Computed values

Compound; Space group; Case; Functional; Remark; Result
Rh_i in amorphous Sc2O3; -; charge state q = +2, electron chemical potential at midgap, average over the cells' most stable sites; HSE06 on r2SCAN geometries; "not checked against measurements; a learned potential made the glass"; solution energy relative to an isolated Rh atom -2.69 eV
iridium monosilicide (IrSi); Pnma; Au_{Si}, chemical-potential range limited by precipitation of the pure elements or by vacancies forming spontaneously, without other compounds as competing phases; RPBE on r2SCAN geometries; not checked against measurements; "heat of solution of bulk gold at the Ir-rich limit 1.89 eV; heat of solution of bulk gold at the Si-rich limit 3.22 eV"
trimolybdenum silicide (Mo3Si); Pm-3n; bound P–vacancy pair, with the vacancy on the Si site,, vacancy creation plus P insertion beside 12 Mo, PH3 dissociating to supply P and give off H2, removed Si at the pure element's chemical potential; RPBE on rescaled r2SCAN geometries; not checked against measurements; "energy of solution ΔE_sol (ZPE not included) 0.76 eV; dissolution energy with r2SCAN zero-point correction 0.58 eV"
Rh_i in amorphous MgSiO3; -; charge state q = +3, electron chemical potential at midgap, average over the cells' most stable sites; DD-PBE0 on r2SCAN geometries; "not checked against measurements; a learned potential made the glass"; solution energy relative to an isolated Rh atom -0.66 eV
tantalum(IV) carbide (TaC); Fm-3m; La_{Ta}; RPBE on r2SCAN geometries; not checked against measurements; La impurity formation energy, referenced to bulk La and bulk Ta 3.93 eV
vanadium(III) nitride (VN); P-6m2; Pd_{V}, chemical-potential range limited by precipitation of the pure elements or by vacancies forming spontaneously, without other compounds as competing phases; r2SCAN meta-GGA; not checked against measurements; "heat of solution of bulk palladium at the V-rich limit 5.67 eV; heat of solution of bulk palladium at the N-rich limit 2.96 eV"
vitreous TiSi2O6; -; one CO2 molecule, deepest energy well in a single cell, centered 3.05 Å from the closest atom of the undisturbed matrix, with a closest O–O contact of 3.04 Å; PBE0-D3(BJ) on r2SCAN+rVV10 geometries; "not checked against measurements; a learned potential made the glass; for the intact gas, which may also react with the glass"; incorporation energy E_inc (free-gas reference, negative means bound) -0.47 eV
an extra Co atom in amorphous Hf2Si2O5N2; -; charge -1, Fermi level at mid-gap, mean over cells' lowest sites; HSE06 on r2SCAN geometries; "not checked against measurements; a learned potential made the glass"; solution energy relative to an isolated Co atom -0.45 eV
tungsten monocarbide (WC); P-6m2; Br_{i}, lowest-energy site, Br referenced to HBr with H2 as by-product; PBEsol on rescaled r2SCAN geometries; "not checked against measurements; the small cell strains the interstitial, raising its energy"; "energy of solution ΔE_sol (ZPE not included) 10.83 eV; dissolution energy with r2SCAN zero-point correction 10.86 eV"
Ru2Al3; I4/mmm; Au_{Al}, lowest-energy inequivalent site; r2SCAN meta-GGA; not checked against measurements; Au impurity formation energy, referenced to bulk Au and bulk Al 2.37 eV
single Sn impurity atom in glassy SiO2 with 1 OH group to 6 Si; -; charge state q = +1, electron chemical potential at midgap, average over the cells' most stable sites; DD-PBE0 on r2SCAN geometries; "not checked against measurements; the glass is a bond-switching model"; solution energy relative to an isolated Sn atom -1.75 eV
single Au atom inserted into an amorphous SiN:H network with 20 at.% H; -; charge state q = +3, electron chemical potential at midgap, average over the cells' most stable sites; HSE06 on r2SCAN geometries; "not checked against measurements; the glass is a bond-switching model; the guest binds to a flaw of the glass in some cells"; solution energy relative to an isolated Au atom 2.50 eV
vitreous CaMgSi2O6; -; one N2 molecule, most stable site in a single supercell, center 2.71 Å from the nearest unperturbed host atom, shortest guest–host distance d(N–Mg) = 2.64 Å; r2SCAN+rVV10; "not checked against measurements; a learned potential made the glass"; "incorporation energy E_inc (free-gas reference, negative means bound) -0.39 eV; zero-point energy (ZPE) contribution to the energy of solution 0.05 eV"
molybdenum monophosphide (MoP); P-6m2; Be_{P}, chemical-potential range limited by precipitation of the pure elements or by vacancies forming spontaneously, without other compounds as competing phases; optB86b-vdW on r2SCAN geometries; not checked against measurements; "heat of solution of bulk beryllium at the Mo-rich limit 0.17 eV; heat of solution of bulk beryllium at the P-rich limit 1.54 eV"
amorphous SiOCN with 11% H and one added Ag atom; -; q = 0, average of the lowest-energy sites of the cells; r2SCAN+rVV10 on r2SCAN geometries; "not checked against measurements; the glass is a bond-switching model"; "solution energy with bulk silver as the reference state 2.19 eV; solution energy relative to an isolated Ag atom -0.98 eV"
atomic Co incorporated interstitially in a-C:H ([H] = 36 at.%); -; charge state q = +1, electron chemical potential at midgap, average over the cells' most stable sites; DD-PBE0 on r2SCAN geometries; "not checked against measurements; the glass is a bond-switching model"; solution energy relative to an isolated Co atom -1.34 eV
tantalum diboride (TaB2); P6/mmm; Bi_{B}; optB86b-vdW on r2SCAN geometries; not checked against measurements; Bi impurity formation energy, referenced to bulk Bi and bulk B 12.82 eV
extra W atom in organosilicate glass (SiCOH) with one methyl group to each Si; -; charge state q = +2, electron chemical potential at midgap, average over the cells' most stable sites; DD-PBE0 on r2SCAN geometries; "not checked against measurements; the glass is a bond-switching model; this method may prefer other sites"; solution energy relative to an isolated W atom -0.37 eV
Ir_i in amorphous MgAl2O4; -; charge state q = +3, electron chemical potential at midgap, average over the cells' most stable sites; PBEsol on r2SCAN geometries; "not checked against measurements; a learned potential made the glass"; "solution energy with bulk iridium as the reference state 5.70 eV; solution energy relative to an isolated Ir atom -2.68 eV"
gold dialuminide (AuAl2); Fm-3m; Cr_{Al}; RPBE on r2SCAN geometries; not checked against measurements; Cr impurity formation energy, referenced to bulk Cr and bulk Al 1.38 eV
zirconium(IV) carbide (ZrC); Fm-3m; B_{i}, energetically preferred site, surrounded by 3 C and 1 Zr, B chemical potential from rhombohedral α-B; RPBE on rescaled r2SCAN geometries; not checked against measurements; energy of solution ΔE_sol (ZPE not included) 2.39 eV
Mo2C; Pbcn; Bi on C's site; PBEsol on r2SCAN geometries; not checked against measurements; Bi impurity formation energy, referenced to bulk Bi and diamond 8.95 eV
W_i in amorphous LaAlO3; -; q = 0, average of the lowest-energy sites of the cells; r2SCAN+rVV10 on r2SCAN geometries; "not checked against measurements; a learned potential made the glass"; "solution energy with bulk tungsten as the reference state 4.93 eV; solution energy relative to an isolated W atom -3.42 eV"
titanium diboride (TiB2); P6/mmm; Au_{B}; r2SCAN meta-GGA; "not checked against measurements; may not be converged with the cell's size"; Au impurity formation energy, referenced to bulk Au and bulk B 6.88 eV